Computed values

reaction Mo(C6H6)2* + O* → Mo(cyclo[CCHCHCHCHCH])(C6H6)* + OH* on Mo(111) by r²SCAN+rVV10//rev-vdW-DF2 (remark: this method puts whole depositions too far uphill; an adsorbate's ring lies on the surface, and has nearly left its metal) → reaction energy (each species adsorbed separately) -3.54 eV
reaction Ru(hfac)2(CO)2* + H* → Ru(hfac)(CO)2* + Hhfac* on Ru(0001) precovered with 5.0 H per nm², 1.59 nm² cell, Hhfac: hexafluoroacetylacetone (enol), hfac: hexafluoroacetylacetonate by harmonic transition-state theory on RPBE//rev-vdW-DF2 (remark: the layer rearranges into a higher form than its reference, and a lower one may exist; the search may have missed a lower arrangement of the layer; DFT didn't follow the whole path; may be too fast, as any rise to the separated fragments isn't counted) → log10 of the forward rate constant in s⁻¹ (200 °C, per site at unit coverages) 10.9, log10 of the forward rate constant in s⁻¹ (300 °C, per site at unit coverages) 11.5, log10 of the forward rate constant in s⁻¹ (400 °C, per site at unit coverages) 11.9
isolated slab with 6 metal-atom layers built from bulk ferroelectric Pca21 Hf0.5Zr0.5O2 in the (100) orientation, polar axis c, Hf and Zr in alternate planes, 1×2 cell, bare, doped with 2 In for Hf and 1 O vacancy per 51 Å² cell, dopants in the middle layers by r²SCAN+rVV10 (remark: not checked against measurements; the doped film is only metastable; includes a rearrangement of a face) → solution energy (taking up bixbyite In2O3 and giving off monoclinic HfO2) 0.797 eV per In
clausthalite (PbSe), Zr substitutional on Pb (Zr_Pb), in the growth that favours it most, with chemical potentials relative to the elements of -2.05 eV for Zr and 0 eV for Pb by r²SCAN+rVV10 with HSE06 band edges + a hydrogenic model with r²SCAN's band mass (remark: not checked against measurements) → formation energy with Fermi level at valence band top (charge +1) -0.29 eV, formation energy with Fermi level at valence band top (charge 0) 0.42 eV
single Co adatom on the Cu(100) surface whose outermost layer is one-quarter Mn by transition-state theory on RPBE with PBEsol's prefactor (remark: not checked against measurements; the added element's arrangement is assumed; the prefactor is assumed, and may be tenfold off) → rate per path of exchange with a surface atom (25 °C) 3.4 s⁻¹, rate per path of exchange with a surface atom (100 °C) 920 s⁻¹, rate per path of exchange with a surface atom (250 °C) 550000 s⁻¹, rate per path of exchange with a surface atom (400 °C) 1.9e+07 s⁻¹
isolated slab with 6 metal-atom layers built from bulk P21/c ZrO2 in the (001) orientation, 2×1 cell, bare, doped with 1 Al for Zr and 1 interstitial H per 54 Å² cell, dopants in the middle layers by r²SCAN+rVV10 (remark: not checked against measurements) → mean change on doping in the bond vectors of cation layer 1 (counted from the surface, mean of both faces) 0.06 Å, mean change on doping in the bond vectors of cation layer 2 (counted from the surface, mean of both faces) 0.10 Å, mean change on doping in the bond vectors of cation layer 3 (counted from the surface, mean of both faces) 0.14 Å
amorphous SiBCN containing 8 atomic percent hydrogen (modeled as Si28B24N54C8H10), reaction Si-N + HBr → Si-Br + H-N of one molecule with one Si-N bond, at one 1.78 Å bond picked for a low transition state, with the attacked Si bonded to 3 N and 1 C, and the leaving N to 3 Si at angles of 107° and 119° to the bond by r²SCAN+rVV10 (remark: this method missed its lab check on reaction energies; the glass is a bond-switching model; other bonds change too; this glass's gap and easiest reactions may be those of defects; the molecule splits at another bond first; the attacked bond doesn't fully break) → reaction energy (from the free gas and the empty glass, negative if favourable) -0.64 eV
Ga-Zn-O in the amorphous phase (Ga:Zn at. ratio 1:1), O atom (bonded to 2 Ga and 1 Zn; 2.88 Å from the defect) at an O vacancy holding two H (charge +2; as one H on metal and a hydroxyl; the missing O was bonded to 2 Ga and 1 Zn; nearest metals Ga at 1.8 Å, Zn at 2.2 Å, Ga at 2.9 Å, Zn at 3.1 Å and Ga at 3.2 Å) by HSE06 on r²SCAN geometries (remark: such values missed their lab check; a learned potential made the glass) → quadrupole coupling C_Q of ¹⁷O 6.01 MHz
an SnS-type monolayer of SnS, at -1% biaxial strain, in a form that is relaxed from a start with the two planes slid opposite ways, and the metals close together between the chalcogens, on the polar form's lattice by LDA (remark: not checked against measurements; the gap closes, so it's sensitive to the k-mesh; it has no polar well) → energy relative to the polar form 495.28 meV per 4-atom cell
perovskite-type BaZrO3 in which yttrium replaces 1 of the zirconium atoms and fluorine replaces 1 of the oxygen atoms in 8 formula units, lowest arrangement found, stress-free, space group Cm, pseudocubic axes a ≤ b ≤ c, single domain at 0 K and fixed strain by LDA (remark: the same calculation in r2SCAN+rVV10 missed its lab check; the cell is polar, so this may be a frozen ferroelectric's response) → lowest principal static permittivity 36.8, middle principal static permittivity 46.2, highest principal static permittivity 46.9
amorphous In-Ga-Zn oxide (In:Ga:Zn = 1:3:2), In atom (bonded to 5 O; to 6 O without the defect; 2.25 Å from the defect) at an O vacancy (charge +2; the missing O was bonded to 1 In and 2 Ga; nearest metals In at 2.2 Å, Ga at 2.4 Å, Ga at 2.8 Å, Ga at 2.9 Å and Zn at 3.0 Å) by HSE06 on r²SCAN geometries (remark: such values missed their lab check, which had only other elements; a learned potential made the glass) → quadrupole coupling C_Q of ¹¹⁵In -271 MHz
MgO [Fm-3m], B on Mg's site, charge -1, C4v symmetry by RPBE at r²SCAN's lattice → bond length B-O (at the defect) 1.387 Å
In-Zn-O in the amorphous phase (In:Zn at. ratio 2:1), O atom (bonded to 4 In; 3.02 Å from the defect) at interstitial H (charge -1; as a hydroxyl; nearest metals Zn at 2.2 Å, In at 2.3 Å, In at 2.4 Å, In at 2.6 Å and Zn at 2.7 Å) by HSE06 on r²SCAN geometries (remark: such values missed their lab check; a learned potential made the glass; it may ionize in a larger cell; metals trap two of the electrons, and in HSE06 such forms are almost never as stable as charge +1; includes a lasting rearrangement of the glass) → quadrupole coupling C_Q of ¹⁷O 3.41 MHz
short-circuited W(110)/Hf0.5Zr0.5O2(001)/W(110) capacitor with a polar Pca2_1 film, 8 cation planes thick, ordered alloy, bcc W strained to fit the film, abrupt single-domain model, polarization counted from cubic fluorite, with Pt in place of the metal of the electrode's first plane at its top interface, polarized toward the top interface by RPBE on r²SCAN+rVV10 geometries (remark: not checked against measurements; an electrode reconstructed) → shift of the top interface's electron barrier from the unmodified interface's 1.05 eV
Ga monomer on Ir(111) by RPBE (remark: the same calculation in r2SCAN+rVV10 missed its lab check on barriers) → hopping diffusion barrier in the easiest direction 0.093 eV
Ge(100)-(2×1):H,OH (one of each per dimer, OH at the same end of every dimer in a row), band of the C-C stretch of CH3 bonded to C (mixed with the rock of CH3 bonded to C; the 3rd highest in wavenumber of 3 such; one mode per cell) at the reacting site after the step O-H* + Hf(NEtMe)4 → O-Hf(NEtMe)3* + HNEtMe, 1.3 nm² cell by PBEsol (remark: not checked against measurements; the product may have lower forms; rough, from few k-points) → infrared intensity (per cell, summed over both in-plane directions) 13 km/mol
GaP, Ga vacancy defect (Vac_Ga), net spin 3 μB at charge 0 and 2 μB at charge -1 by r2SCAN (remark: the spin is unsure; this method missed its lab check) → transition level above valence band (0/-1) 0.30 eV, transition level below conduction band (0/-1) 1.55 eV
H–Si(100)(2×1) with one Si–H bond per dimer atom, N atom (bonded to 2 H, and to Si of the surface) of intact adsorbed NH2, coverage 0.85 per nm² by r²SCAN ΔSCF on r²SCAN+rVV10 geometries (remark: its lab check passed, but had no case like this; at best metastable, as a reacted form is lower; a bond of the surface opens) → core-level N 1s binding energy (from the vacuum level of the adsorbate-free surface, calibrated to one measured line) 403.05 eV
c-BN, Cr substitutional on B (Cr_B), net spin 2 μB at charge +1 and 3 μB at charge 0 by r²SCAN + one-dimensional multiphonon theory with HSE06 coupling (remark: from an extrapolated curve; other routes probably dominate; such values missed their lab check badly, and real capture can be far faster) → direct multiphonon capture cross-section at 300 K (electron capture at charge +1) 7.5e-21 cm²
monoclinic Ga2O3, Fe substitutional on Ga neighboring a Ge substitutional on Ga (Fe_Ga–Ge_Ga), charge +1, spin 5/2, on the Ga site with 4 O at a mean 1.84 Å and the Ga site with 6 O at a mean 2.00 Å, about C1 symmetry, nucleus: O with 2 Ga at 1.84 Å and 1 Fe at 1.96 Å, 1.96 Å from the atom with the most spin by PBEsol on HSE06 geometries → isotropic ¹⁷O hyperfine coupling a -16.7 MHz, axial ¹⁷O hyperfine coupling b (A∥ = a + 2b) -1.55 MHz, quadrupole coupling eQVzz/h of ¹⁷O 5.42 MHz, net spin on the atom (in its Voronoi cell) 0.144 electrons
Ag [Fm-3m], vacancy-mediated migration of Ir, on Ag's site, paired with a vacancy of Ag by r2SCAN → Bader charge of Ir (in the lowest state) -0.46 e, magnetic moment of Ir (in the lowest state) 0 μB, relaxation volume (in the lowest state) -10.1 Å³, shortest Ir-Ag distance (in the lowest state) 2.86 Å
non-crystalline In–Ga–Zn oxide with [In]:[Ga]:[Zn] = 1:2:1, O atom (bonded to 3 In and 1 Zn at 2.08 to 2.19 Å), defect-free, quenched sample 7 by HSE06 on r²SCAN geometries (remark: such values missed their lab check; a learned potential made the glass) → quadrupole coupling C_Q of ¹⁷O 4.73 MHz
bare β-Mo2N(001), ordered monolayer of the carboxylic acid C13H26O2 (R-COOH → RCOO* + ½ H2, R = dodecyl), 3.69 molecules per nm², 2 per cell by rev-vdW-DF2 (remark: r2SCAN+rVV10's magnetism here may be an artefact) → number of gauche bonds in the tails 0 per cell, mean number of bonds to the surface 2 per molecule, mean bond length from the molecule's O to the surface's Mo 2.11 Å
CoAl [Pm-3m], P trapped at a vacancy of Co, P next to 8 Al and 6 Co by r2SCAN (remark: not checked against measurements; run without spin, though r2SCAN would give the crystal moments; the small cell strains the interstitial, raising its energy) → binding energy of interstitial P to the vacancy (positive if they attract, without zero-point energy) 4.64 eV, binding energy of interstitial P to the vacancy (positive if they attract, with zero-point energy) 4.68 eV
WO3 [P2_1/c], interstitial Mn (Mn_i) by DD-RSH-CAM (remark: a lower state may be missing; a less sure level; less sure for a partly filled d or f shell; an unsure finite-size correction; this method missed its lab check) → transition level above valence band (+7/+3) 1.29 eV, transition level below conduction band (+7/+3) 2.57 eV
F-43m SiGe with [Cd_Ge] = 1.5×10²¹ cm⁻³ (6.25% of Ge sites), ordered alloy, periodic array of neutral dopants, at the undoped r2SCAN lattice, no spin-orbit coupling by TASK on r²SCAN geometries (remark: not checked against measurements) → energy of the conduction valley at L relative to the band edge (undoped host) 0.541 eV
clean α-Al2O3(0001), surface Al atom (bonded to 3 O, and to Cl of the adsorbate; 0.4 Å above the adsorbate-free surface's top heavy atom; one of 2 alike) beside intact adsorbed AlMeCl2, coverage 0.73 per nm² by r²SCAN ΔSCF on r²SCAN+rVV10 geometries (remark: its lab check passed, but had no case like this) → core-level Al 2p3/2 binding-energy shift (relative to the substrate's own line) 0.40 eV, initial-state part of the Al 2p3/2 shift (relative to the substrate's own line) 0.11 eV, final-state (screening) part of the Al 2p3/2 shift (relative to the substrate's own line) 0.29 eV
single interstitial Nb atom in a-W2C, relaxed from the largest voids, mean over sites by RPBE on r²SCAN geometries (remark: the same calculation in r2SCAN missed its lab check; a learned potential made the glass; some hops end in hardly any well; an estimate, as the glass settled further at some sites; single hops understate the barrier to diffusion) → solution energy at the easiest hop's saddle (against bulk Nb) 2.88 eV
wurtzite Al0.67Sc0.33N alloyed with Zn and Hf at 8.33% and 8.33% of the cation sites, respectively, stress-free, one quasi-random Al24Sc16Hf4Zn4N48 cell, lowest unconstrained path found for polarization reversal in 48 formula units by HSE06 on r²SCAN+rVV10 geometries → calculated band gap (at the transition state) 2.40 eV
Si-O bond breaking by H3PO4(aq) plus H3O⁺(aq) in SiO2 modeled as a Si(OH)3-OSi(OH)3 cluster, 3 further explicit waters, etchant at 1 mol/L, its parts already together, associative path by ωB97M-V/C-PCM//B3LYP-D4 (remark: this method missed its lab check) → Gibbs energy barrier at 25 °C (largest rise from the reactants or any minimum reached first) 77.6 kJ/mol, log10 of the Eyring rate per bond in s⁻¹ (25 °C, 1 mol/L of preassociated etchant) -0.8
non-crystalline In–Ga–Zn oxide with [In]:[Ga]:[Zn] = 3:2:1, Ga atom (bonded to 4 O; 3.95 Å from the defect) at an O vacancy (charge +2; the missing O was bonded to 1 In, 1 Ga and 2 Zn; nearest metals In at 2.2 Å, Zn at 2.3 Å, Ga at 2.5 Å, Zn at 2.6 Å and In at 3.6 Å) by r2SCAN (remark: such values missed their lab check; a learned potential made the glass; includes a lasting rearrangement of the glass) → quadrupole coupling C_Q of ⁷¹Ga 12.6 MHz, field-gradient asymmetry η 0.81
aqueous etching of the Si–O linkage of the cluster Si(OH)3-OB(OH)2, modelling borosilicate glass, by HF in combination with H3PO4, 3 further explicit waters, etchant at 1 mol/L, its parts already together, associative path by ωB97M-V/SMD//B3LYP-D4 (remark: this method missed its lab check) → gas-phase electronic part of the Gibbs energy barrier at 25 °C -38.4 kJ/mol, continuum solvation part of the Gibbs energy barrier at 25 °C 36.4 kJ/mol, zero-point part of the Gibbs energy barrier at 25 °C 7.1 kJ/mol, thermal enthalpy part of the Gibbs energy barrier at 25 °C -2.7 kJ/mol, entropic (-TΔS) part of the Gibbs energy barrier at 25 °C 61.6 kJ/mol